First-principles data

## YVS4 [I41/a]
revTPSS results
CBM effective mass: 1.36 m_0

## TaVAu4Ni2 [C222]
DFT-r2SCAN results
calculated band-gap energy: 0.00 eV

## C4H9PO4Se [Pc]
DFT (LDA) results
calculated smallest direct gap: 3.599 eV

## AgAuCu4 [C2/m], -0.5% uniaxial deformation along [010]
EAM (force field) results
average volume per atom: 13.9 Å3/atom

## Sc5Pt4Hg [P4/mmm]
MACE-MPA-0 (machine-learned potential) results
lowest zone-center optical phonon frequency (negative if imaginary): 39.79 cm⁻¹

## hexagonal lanthanum sesquioxide [P-3m1]
BLYP results
calculated smallest direct gap: 4.079 eV
measured: La2O3 (C-form, Ia-3): optical gap = 5.6 eV (film, onset of strong absorption, UV absorption edge)

## Ga3B3As4P2 [P3m1]
PET-MAD-S 1.6 (machine-learned potential) results
average volume per atom: 17.2 Å3/atom

## IF5 (iodine(V) fluoride) [Cmc21]
HSE06+D3 results
remark: doubtful: two programs disagree under rev-vdW-DF2
mh* (harmonic average over directions): 1.934 m_0

## ZnSeO4 (zinc selenate) [I41/a], +1.5% [100] uniaxial strain, lateral dimensions fixed
rev-vdW-DF2 results
median photon energy of the optical transitions: 8.223 eV

## ordered Ga0.6Al0.4P0.8Sb0.2 [R3m], -0.75% (11-20) biaxial strain
SevenNet-0 (machine-learned potential) results
average volume per atom: 22.0 Å3/atom

## VIrRhCo [Pmmm], pressure: 4 GPa
DFT (LDA) results
electronic DOS in a window of about ±0.2 eV centered on the Fermi energy: 0.599 states/eV per atom
average Fermi velocity: 4.277 10⁵ m/s

## CTe2 [Pnma]
DD-PBE0+SOC results
calculated smallest direct gap: 1.595 eV